DFT results

| Crystal | Space group | System | Theory | Remark | Result |
|---|---|---|---|---|---|
| Ti3InS6 (titanium indium sulfide) | R-3 | - | DFT-r2SCAN | - | electronic density of states near the Fermi level (within about 0.4 eV) 0.395 states/eV per atom |
| TiTaV2O6 (titanium tantalum vanadium oxide) | R3 | - | DFT-HSE06 | doubtful | largest single-site spin moment (m_max) 2.530 μ_B |
| CoRe2O8 (cobalt rhenium oxide) | P-3m1 | atomically thin sheet, 1 layer thick | r2SCAN+rVV10 | - | mean nearest-neighbour distance 1.758 Å; vertical distance between the top and bottom atoms 6.886 Å; length of lattice vector a 5.691 Å |
| intermetallic Au3Ag4(100) surface | C2/m | film 12.3 angstroms in thickness | DFT-PBEsol | - | work function Φ 4.90 eV |
| chalcopyrite CdGeP2 | I-42d | As dopant on a Ge site, 1 out of 8 | optPBE-vdW | - | energy of substitution 1.27 eV |
| intermetallic BaIrIn2(110) surface | Cmcm | film 12.3 angstroms in thickness | DFT (LDA) | doubtful: it includes the strain energy of another functional's geometry | E_surf 1.17 J/m² |
| CsHSe | P21/m | - | N12-SX | - | m_e* 0.36 m_e |
| intermetallic MnFeSn4(100) surface | I422 | film 6.5 angstroms in thickness | DFT-r2SCAN | - | magnetic moment 0.76 μB per atom |
| intermetallic TiPt2Ga(10-10) surface | P63/mmc | film 3.6 angstroms in thickness | DFT-PBEsol | - | work function Φ 4.48 eV |
| intermetallic Sc4TiIn5(110) surface | P4/mmm | film 8.8 angstroms in thickness | DFT-r2SCAN | doubtful: two programs disagree under PBEsol | magnetic moment 0.00 μB per atom |
| Heusler Fe2MnSi | - | Lu dopant on a Mn site, 1 out of 8 | AM05 | - | electronic density of states near the Fermi level (within about 0.4 eV) 0.769 states/eV per atom; spin polarization near the Fermi level 71.04 %; total spin moment m_s of the cell 19.99 μ_B; largest single-site spin moment (m_max) 2.567 μ_B |
| intermetallic MoNi2Zn | - | thin (110)-oriented layer, about 7 Å thick, with titanium in place of the outermost molybdenum | DFT-PBEsol | - | electronic density of states near the Fermi level (within about 0.2 eV) 0.829 states/eV per atom |
| RuPd2NiGe2 (ruthenium palladium nickel germanide) | P42/nmc | (001) facet, film 12.7 angstroms in thickness | DFT-HSE06 | doubtful: it includes the strain energy of another functional's geometry | E_surf 1.29 J/m² |
| Sb3AsTe3 | Pm | - | optB88-vdW | doubtful: it includes the strain energy of another functional's geometry | ΔH_f -0.05 eV/atom |
| Zr3TiCo2Ge2 (zirconium titanium cobalt germanide) | Pm | - | DFT-PBEsol | - | ΔH_f -0.62 eV/atom |
| BaSrPtO3 (barium strontium platinum oxide) | C2/m | (100) facet, film 19.4 angstroms in thickness | DFT-r2SCAN | - | electron affinity 1.34 eV |
| intermetallic Zr4CoAg(110) surface | P4/mmm | film 6.8 angstroms in thickness | DFT-PBEsol | - | electronic density of states near the Fermi level (within about 0.2 eV) 1.398 states/eV per atom; spin polarization near the Fermi level 10.49 %; largest single-site spin moment (m_max) 0.661 μ_B |
| intermetallic La3AuAg3(100) surface | Imm2 | film 5.6 angstroms in thickness | optPBE-vdW | - | work function Φ 3.50 eV |
| AgCrTe2 | R-3m | (11-20) surface, 7.9 Å film | DFT-r2SCAN | - | ionisation energy 5.15 eV |
| Zr2PdNi3In2 | P-4m2 | Y substituting for Zr, 1 in 8 | r2SCAN+rVV10 | - | electronic density of states near the Fermi level (within about 0.4 eV) 0.654 states/eV per atom |
| HfZr19Ga12O4 (hafnium zirconium gallium oxide) | Amm2 | - | DFT (LDA) | - | electronic density of states near the Fermi level (within about 0.4 eV) 0.631 states/eV per atom |
| intermetallic Ca2Pd2Ga(100) surface | C2/c | film 19.1 angstroms in thickness | DFT-PBEsol | - | electronic density of states near the Fermi level (within about 0.2 eV) 0.441 states/eV per atom |
| KBr3 (potassium bromide) | R-3m | - | HISS | - | calculated VBM–CBM gap 3.78 eV |
| Mn3Ge (manganese germanide) | Fm-3m | - | DFT-PBEsol | doubtful | atomic volume 11.4 Å3/atom |
| Ni5Ge2 (nickel germanide) | Cccm | neutral Ge vacancy, Ni-rich limit, 28-atom supercell | MACE-MPA-0 (machine-learned potential) | - | formation enthalpy 1.46 eV |
| intermetallic MoPd8 | I4/mmm | - | DFT-r2SCAN | - | electronic density of states near the Fermi level (within about 0.2 eV) 0.819 states/eV per atom |
| Ca6FeN5 (calcium iron nitride) | P63/mcm | neutral F in an interstitial position, 24-site supercell | r2SCAN+rVV10 | doubtful: the average over energy may be far from the value at the Fermi level itself, and can even change the other way | electronic density of states near the Fermi level (within about 0.4 eV) 0.130 states/eV per atom; spin polarization near the Fermi level 83.18 % |
| Cd4MgS3Se2 | P1 | neutral Cd vacancy (site 3 of 4), relative to the pure elements, supercell of 30 atoms | r2SCAN+D3(BJ) | doubtful: it includes the strain energy of another functional's geometry | formation enthalpy 4.33 eV |
| MnPt2Ni9 | P-3m1 | - | DFT-PBEsol | - | softest optical mode frequency at q = 0 (negative if unstable) 89.22 cm⁻¹ |
| intermetallic Ba2InGa7 | P-4m2 | neutral O in an interstitial position, relative to the pure elements, supercell of 30 atoms | vdW-DF2 | doubtful: it includes the strain energy of another functional's geometry | formation enthalpy -2.92 eV |
| intermetallic CaLaRh2 | P4/mmm | - | DFT-r2SCAN | - | length of lattice vector a 4.803 Å; lattice constant c 3.649 Å |
| CrIn2Se4 (chromium indium selenide) | Imma | - | BEEF-vdW | - | electronic density of states near the Fermi level (within about 0.4 eV) 0.308 states/eV per atom; spin polarization near the Fermi level 1.60 %; largest single-site spin moment (m_max) 3.154 μ_B |